Computed values

Calculations on trigonal PuScKCl6 (space group P-31c, #163) with hybrid DFT (HSE06) yield a calculated Eg^dir of 1.12 eV.
With hybrid DFT (HSE06), we obtain for monoclinic CaKPSe4 (space group P2_1/m, #11) a calculated Eg^dir of 2.59 eV and a calculated SOC-corrected band gap of 2.45 eV.
Calculations on monoclinic Sr2GeBr6 (space group P2_1/c, #14) with hybrid DFT (HSE06) yield a calculated Eg^dir of 4.19 eV and a calculated SOC-corrected band gap of 4.00 eV.
Calculations on orthorhombic Ac2Ba2S5 (space group Cmce, #64) with r²SCAN+rVV10 yield a calculated Eg^dir of 2.53 eV and a calculated SOC-corrected band gap of 2.44 eV.